First-principles data

| crystal | space group | system | functional | result |
|---|---|---|---|---|
| NaLiSO₄ | P3̄ | - | a learned potential, harmonic, on a structure that the potential relaxed and DFT didn't | lowest optical phonon at Γ (negative if imaginary) by a learned potential 29 cm⁻¹; highest phonon at Γ without the LO shift by a learned potential 1222 cm⁻¹; lowest phonon among the waves that double the cell (negative if imaginary) by a learned potential 31 cm⁻¹; most imaginary phonon (negative, or 0 if there is none) by a learned potential 0 cm⁻¹; top of the phonon spectrum by a learned potential 1289 cm⁻¹; mean phonon frequency by a learned potential 475 cm⁻¹ |
| UV₂O₈ | Pban | - | PET-OMat, harmonic, on a structure that the potential relaxed and DFT didn't | lowest optical phonon at Γ (negative if imaginary) by a learned potential 33 cm⁻¹; highest phonon at Γ without the LO shift by a learned potential 923 cm⁻¹; lowest phonon among the waves that double the cell (negative if imaginary) by a learned potential -35 cm⁻¹; most imaginary phonon (negative, or 0 if there is none) by a learned potential -35 cm⁻¹; top of the phonon spectrum by a learned potential 1010 cm⁻¹ |
| Rb₂ZrAs₂ | Ibam | - | a learned potential, harmonic, on a structure that the potential relaxed and DFT didn't | lowest optical phonon at Γ (negative if imaginary) by a learned potential 47 cm⁻¹; highest phonon at Γ without the LO shift by a learned potential 298 cm⁻¹; lowest phonon among the waves that double the cell (negative if imaginary) by a learned potential 13 cm⁻¹; most imaginary phonon (negative, or 0 if there is none) by a learned potential 0 cm⁻¹; top of the phonon spectrum by a learned potential 300 cm⁻¹; mean phonon frequency by a learned potential 114 cm⁻¹ |
| Pb₄B₅P₅O₂₄ | R3 | - | a learned potential, harmonic, on a structure that the potential relaxed and DFT didn't | lowest optical phonon at Γ (negative if imaginary) by a learned potential 30 cm⁻¹; highest phonon at Γ without the LO shift by a learned potential 1335 cm⁻¹; lowest phonon among the waves that double the cell (negative if imaginary) by a learned potential 30 cm⁻¹; most imaginary phonon (negative, or 0 if there is none) by a learned potential 0 cm⁻¹; top of the phonon spectrum by a learned potential 1336 cm⁻¹; mean phonon frequency by a learned potential 553 cm⁻¹ |
| LiBF₄ | Imma | - | a learned potential, harmonic, on a structure that the potential relaxed and DFT didn't | lowest optical phonon at Γ (negative if imaginary) by a learned potential 56 cm⁻¹; highest phonon at Γ without the LO shift by a learned potential 1221 cm⁻¹; lowest phonon among the waves that double the cell (negative if imaginary) by a learned potential 46 cm⁻¹; most imaginary phonon (negative, or 0 if there is none) by a learned potential 0 cm⁻¹; top of the phonon spectrum by a learned potential 1259 cm⁻¹; mean phonon frequency by a learned potential 457 cm⁻¹ |
| OsIrSnAs3 | Pm | element: Sn | a learned potential, harmonic, on a structure that the potential relaxed and DFT didn't | lowest optical phonon at Γ (negative if imaginary) by a learned potential 92 cm⁻¹; highest phonon at Γ without the LO shift by a learned potential 297 cm⁻¹; lowest phonon among the waves that double the cell (negative if imaginary) by a learned potential 60 cm⁻¹; most imaginary phonon (negative, or 0 if there is none) by a learned potential 0 cm⁻¹; top of the phonon spectrum by a learned potential 297 cm⁻¹; mean phonon frequency by a learned potential 180 cm⁻¹ |
| Zr₄PdAl | I422 | - | PET-OMat, harmonic (on a structure that the potential relaxed and DFT didn't) | lowest optical phonon at Γ (negative if imaginary) by a learned potential 88 cm⁻¹; highest phonon at Γ without the LO shift by a learned potential 331 cm⁻¹; lowest phonon among the waves that double the cell (negative if imaginary) by a learned potential 57 cm⁻¹; most imaginary phonon (negative, or 0 if there is none) by a learned potential 0 cm⁻¹; top of the phonon spectrum by a learned potential 331 cm⁻¹; mean phonon frequency by a learned potential 147 cm⁻¹ |
| W₃Rh₁₂Te | P6̄m2 | element: Te | a learned potential, harmonic, on a structure that the potential relaxed and DFT didn't | lowest optical phonon at Γ (negative if imaginary) by a learned potential 77 cm⁻¹; highest phonon at Γ without the LO shift by a learned potential 257 cm⁻¹; lowest phonon among the waves that double the cell (negative if imaginary) by a learned potential 45 cm⁻¹; most imaginary phonon (negative, or 0 if there is none) by a learned potential 0 cm⁻¹; top of the phonon spectrum by a learned potential 257 cm⁻¹; mean phonon frequency by a learned potential 168 cm⁻¹ |
| LaRhO₃ | Pnma | - | a learned potential, harmonic, on a structure that the potential relaxed and DFT didn't | lowest optical phonon at Γ (negative if imaginary) by a learned potential 91 cm⁻¹; highest phonon at Γ without the LO shift by a learned potential 671 cm⁻¹; lowest phonon among the waves that double the cell (negative if imaginary) by a learned potential 57 cm⁻¹; most imaginary phonon (negative, or 0 if there is none) by a learned potential 0 cm⁻¹; top of the phonon spectrum by a learned potential 683 cm⁻¹; mean phonon frequency by a learned potential 340 cm⁻¹ |
| NiIr₃Be₂ | Cmcm | element: Ni | a learned potential, harmonic, on a structure that the potential relaxed and DFT didn't | lowest optical phonon at Γ (negative if imaginary) by a learned potential 80 cm⁻¹; highest phonon at Γ without the LO shift by a learned potential 468 cm⁻¹; lowest phonon among the waves that double the cell (negative if imaginary) by a learned potential 51 cm⁻¹; most imaginary phonon (negative, or 0 if there is none) by a learned potential 0 cm⁻¹; top of the phonon spectrum by a learned potential 471 cm⁻¹; mean phonon frequency by a learned potential 252 cm⁻¹ |
| Zn₂SbN₃ | Imm2 | element: Sb | a learned potential, harmonic, on a structure that the potential relaxed and DFT didn't | lowest optical phonon at Γ (negative if imaginary) by a learned potential 133 cm⁻¹; highest phonon at Γ without the LO shift by a learned potential 724 cm⁻¹; lowest phonon among the waves that double the cell (negative if imaginary) by a learned potential 71 cm⁻¹; most imaginary phonon (negative, or 0 if there is none) by a learned potential 0 cm⁻¹; top of the phonon spectrum by a learned potential 774 cm⁻¹; mean phonon frequency by a learned potential 371 cm⁻¹ |